DFT results

ordered Al4P2.5As0.5Bi (Pm); MACE-MPA-0 (machine-learned potential); K_0: 76 GPa
AuNa3K2O4 (C2/m), calcium on the potassium site, 1 in 6; r²SCAN+D3(BJ); total spin moment m_s of the cell: 1 μ_B; largest local magnetic moment (spin contribution): 0.205 μ_B